When Tl substituting for Hg in Mg3HgSe4 (P-43m) (1 in 4) is calculated with HSE06, the substitution energy E$_{sub}$ is 0.72 eV.
We ran PBEsol on orthorhombic MgScPt (Pnma) and found that its calculated band gap is 0.00 eV.
We ran HISS+SOC on a tetragonal BeCu$_{2}$I$_{4}$(101) slab (I$\bar{4}$2m) (10.5 Å slab) and found that its electron affinity is 2.14 eV.
When a stannite-type Cu$_{2}$CdSiTe$_{4}$(100) slab (9.1 Å slab) is calculated with LDA (remark: doubtful: the cells may differ in a second way, such as a distortion that only some of them made, so their differences needn't come from the stated change), the electron affinity is 4.67 eV.
We ran r2SCAN+rVV10 on Hf substituting for Zr in ZrTaCo4 (F-43m) (1 in 4) and found that its D(E) averaged from about 0.4 eV below to about 0.4 eV above E$_{F}$ is 1.037 states/eV per atom, its DOS spin polarization near E$_{F}$ is 2.47 %, its net magnetic moment of the simulation cell (spin only) is 19.83 Bohr magnetons and its largest atomic spin magnetic moment is 1.436 Bohr magnetons.
We ran HSE06 on the (001) surface of Na2Li2IrO4 (C2/m) (12.0 Å film) (remark: doubtful: a missing or small moment may come from starting with too little spin, or none) and found that its calculated band gap is 0.00 eV.
When the V$_{\mathrm{Ir}}^{0}$ defect in ullmannite-type IrBiTe (relative to the pure elements, supercell of 48 atoms) is calculated with LDA (remark: doubtful: it includes the strain energy of another functional's geometry), the formation enthalpy is 1.90 eV.
We ran HSE06 on the Gd$_{\mathrm{Ba}}$ defect in tetragonal barium dioxide (1 of 8 replaced) and found that its calculated energy gap between occupied and unoccupied states is 2.921 eV, its net magnetic moment of the simulation cell (spin only) is 6 Bohr magnetons and its largest atomic spin magnetic moment is 6.892 Bohr magnetons.